Simulation summary

formula	case	method	remark	result
(101) face of alpha-cristobalite SiO2 carrying 4.9 hydroxyls per square nanometre as single silanols	Br atom (in Br2HHfO; bonded to Hf; one of 2 alike) of the adsorbed product of the step O-HfBr3* + H2O → O-HfBr2(OH)* + HBr (earlier: HfBr4 binds at O-H and loses Br as HBr), coverage 0.61 per nm²	HSE06 ΔSCF on r2SCAN+rVV10 geometries	its lab check passed, but had no case like this; the product may have lower forms	Br 3d5/2 core-level binding energy (CLBE, from the surface's pre-adsorption vacuum level, aligned to one measured peak) 74.54 eV
Ru(0001), with a quarter layer of O in hcp hollows (2×2)	Br atom (bonded to 3 Ru of the surface; one of 2 alike) of reacted Br2 (split into 2 × Br (on Ru)), coverage 0.99 per nm²	RPBE ΔSCF on r2SCAN+rVV10 geometries	other products may be lower	BE(Br 3d5/2) relative to the Fermi edge with single-line experimental calibration 69.02 eV
clean RuAl(110)	Br atom (bonded to 2 Ru and Al of the surface; one of 2 alike) of reacted SiBr4 (split into BrSi (on Ru), 2 × Br (on Al and Ru) and Br (on Ru)), coverage 1.00 per nm²	r2SCAN ΔSCF on r2SCAN+rVV10 geometries	its lab check passed, but had no case like this; other products may be lower	BE(Br 3d5/2) relative to the Fermi edge with single-line experimental calibration 69.03 eV
clean m-HfO2(001)	Br atom (bonded to Hf of the surface; accepting an H bond from O) of reacted HBr (split into Br (on Hf) and H (on O)), coverage 0.95 per nm²	r2SCAN ΔSCF on r2SCAN+rVV10 geometries	its lab check passed, but had no case like this; the surface is metastable, as it has a lower form; other products may be lower	Br 3d5/2 core-level binding energy (CLBE, from the surface's pre-adsorption vacuum level, aligned to one measured peak) 74.71 eV
a-Si3N4 with 4.3 NH2/nm² and 4.3 NH/nm²	Br atom (in Br3Hf; bonded to Hf) of reacted HfBr4 (split into Br3Hf (on N) and Br (on Si)), coverage 0.86 per nm²	r2SCAN ΔSCF on r2SCAN+rVV10 geometries	its lab check passed, but had no case like this; one small patch, and a learned potential made the glass; the surface is metastable, as it has a lower form; other products may be lower	Br 3d5/2 core-level binding energy (CLBE, from the surface's pre-adsorption vacuum level, aligned to one measured peak) 72.63 eV
clean (010) face of orthorhombic NiSi (Pnma, shortest axis b)	Br atom (in Br3Si; bonded to Si, and to Ni of the surface) of reacted SiBr4 (split into Br3Si (on Ni and Si) and Br (on Si)), coverage 0.89 per nm²	r2SCAN ΔSCF on r2SCAN+rVV10 geometries	its lab check passed, but had no case like this; the thin slab distorts; the surface is metastable, as it has a lower form; other products may be lower	BE(Br 3d5/2) relative to the Fermi edge with single-line experimental calibration 69.71 eV
bare NiAl(110)	Br atom (in Br3Si; bonded to Si, and to Al of the surface) of reacted SiBr4 (split into Br3Si (on Al and Ni) and Br (on Al and Ni)), coverage 1.08 per nm²	r2SCAN ΔSCF on r2SCAN+rVV10 geometries	its lab check passed, but had no case like this; other products may be lower	BE(Br 3d5/2) relative to the Fermi edge with single-line experimental calibration 69.33 eV
a-Al2O3 functionalized with OH at 7.2 groups/nm²	Br atom (bonded to Hf, and to Al of the surface) of intact adsorbed HfBr4, coverage 0.90 per nm²	PBEsol ΔSCF on r2SCAN+rVV10 geometries	its lab check passed, but had no case like this; one small patch, and a learned potential made the glass; the surface is metastable, as it has a lower form; a bond of the surface opens	Br 3d5/2 core-level binding energy (CLBE, from the surface's pre-adsorption vacuum level, aligned to one measured peak) 73.83 eV
bare Cu(111)	Br atom (bonded to 3 Cu of the surface) of reacted SiBr4 (split into Br3Si (on Cu) and Br (on Cu)), coverage 1.14 per nm²	r2SCAN ΔSCF on r2SCAN+rVV10 geometries	its lab check passed, but had no case like this; other products may be lower	BE(Br 3d5/2) relative to the Fermi edge with single-line experimental calibration 68.72 eV
clean Si(100)-p(2×2) with buckled dimers	Br atom (in Br3Ti; bonded to Ti) of reacted TiBr4 (split into Br3Ti (on Si) and Br (on Si)), coverage 0.85 per nm²	PBEsol ΔSCF on r2SCAN+rVV10 geometries	its lab check passed, but had no case like this; other products may be lower; less sure, as electrons probably drifted into a level that the hole pulls down	Br 3d5/2 core-level binding energy (CLBE, from the surface's pre-adsorption vacuum level, aligned to one measured peak) 73.92 eV
pristine Ir(111)	Br atom (in Br2Si; bonded to Si, and to Ir of the surface) of reacted SiBr4 (split into Br2Si (on Ir) and 2 × Br (on Ir)), coverage 0.98 per nm²	r2SCAN ΔSCF on r2SCAN+rVV10 geometries	its lab check passed, but had no case like this; other products may be lower	BE(Br 3d5/2) relative to the Fermi edge with single-line experimental calibration 68.96 eV